r²SCAN run on YIrZn4 (F-43m) finished: electron DOS mass mde = 3.5 m0, effective density of states at the conduction band edge at 300 K = 1.6e+20 cm⁻³, energy offset of the second conduction band from the first = 0.36 eV, hole effective mass = 0.18 m0, hole density-of-states effective mass = 0.63 m0, 300 K effective density of valence-band states NV = 1.2e+19 cm⁻³
r²SCAN run on Nd₄FeOS₆ (P6₃mc) finished: Fe-site Vzz = 15.1 ×10²¹ V/m², ηQ(Fe) = 0.01, O-site Vzz = 0.96 ×10²¹ V/m², ηQ(O) = 0.10, abs(CQ) for O = 0.596 MHz, highest O NQR frequency = 0.178 MHz